{"compound": "4H-SiC", "space_group": "P6_3mc", "system": "(H_i + O_i) complex, 4H polytype, charge +1, Cs symmetry", "method": "HSE06 at r2SCAN's lattice", "bond length H-C (at the defect) [Å]": 1.091, "bond length O-C (at the defect) [Å]": 1.406}